Computed values

cubic SrBi (Fm-3m) was studied in r²SCAN (remark: the magnetic order is undecided), where its net spin moment equals 0.25 Bohr magnetons per atom. Within r²SCAN, tetragonal Rb2KScF6 is found to have a net spin moment of 0.00 Bohr magnetons per atom. Within r²SCAN, tetragonal Sn2SbTe2 (I4/m) is found to have a net spin moment of 0.00 Bohr magnetons per atom. tetragonal LaRh2B2C (I4/mmm) was studied in r²SCAN, where its net spin moment equals 0.00 Bohr magnetons per atom. Within GGA-PBEsol, V3Pd7PH4 (Pmmm) is found to have a net spin moment of 0.20 Bohr magnetons per atom. Within r²SCAN, tetragonal SrMgSn3 (I4mm) is found to have a net spin moment of 0.00 Bohr magnetons per atom. rhombohedral ZrTi4C2N3 (R-3m) was studied in GGA-PBEsol, where its net spin moment equals 0.00 Bohr magnetons per atom. rhombohedral Ge6Si (R-3) was studied in r2SCAN+rVV10, where its net spin moment equals 0.00 Bohr magnetons per atom. Within r²SCAN, monoclinic ordered Ga0.6Al0.4Sb0.2As0.8 (Cm) is found to have a net spin moment of 0.00 Bohr magnetons per atom. Within r²SCAN, tetragonal LuZr2C2N (I4/mmm) is found to have a net spin moment of 0.00 Bohr magnetons per atom. monoclinic NaAgAs2S4 (C2) was studied in r²SCAN, where its net spin moment equals 0.00 Bohr magnetons per atom. Within r²SCAN, FrUTaO6 (P2/c) is found to have a net spin moment of 0.00 Bohr magnetons per atom. Within r²SCAN, trigonal Li2Pt3Cd7 (P-3m1) is found to have a net spin moment of 0.00 Bohr magnetons per atom. Within GGA-PBEsol, L10 TiHg (P4/mmm) (remark: the magnetic order is undecided) is found to have a net spin moment of 0.28 Bohr magnetons per atom. Within r²SCAN, orthorhombic HoAu3 (Pmmn) (remark: 4f moments left out) is found to have a net spin moment of 0.00 Bohr magnetons per atom. Within r²SCAN, orthorhombic ordered Mg0.25Cd0.75 (Imm2) is found to have a net spin moment of 0.00 Bohr magnetons per atom. trigonal Bi2Mn2Te5 (P-3m1) was studied in r2SCAN+rVV10, where its net spin moment equals 0.00 Bohr magnetons per atom. RbAsH2 (Pc) was studied in GGA-PBEsol, where its net spin moment equals 0.00 Bohr magnetons per atom. cubic CaPd3B (Pm-3m) was studied in r²SCAN, where its net spin moment equals 0.00 Bohr magnetons per atom. Within r²SCAN, Cs2HI3Cl2 (C2/m) is found to have a net spin moment of 0.00 Bohr magnetons per atom. Within HSE, cristobalite-type PON (I212121) is found to have a net spin moment of 0.00 Bohr magnetons per atom. Within rev-vdW-DF2, HfSiSe (P4/nmm) is found to have a net spin moment of 0.00 Bohr magnetons per atom. tetragonal Zr7Sn (P4/mmm) was studied in r²SCAN, where its net spin moment equals 0.00 Bohr magnetons per atom. Within r2SCAN+rVV10, cubic Ac2CdSe4 (Fd-3m) is found to have a net spin moment of 0.00 Bohr magnetons per atom.